DFT results

| Compound | Symmetry | Case | Theory | Remark | Energy of substitution [eV] |
|---|---|---|---|---|---|
| Ca2 Ir3 Ru1 Si4 | No. 115 | substitutional Fe on the Ru site, on 1 of 4 sublattice sites | PET-OMat-S (machine-learned potential) | - | 0.8 |
| Al1 As4 Ga5 N2 | No. 8 | substitutional C on the N site (site 1 of 2), on 1 of 6 sublattice sites | DFT-PBEsol | doubtful: it relaxed to a cell whose proportions differ from the given one's by over 8% | 1.6 |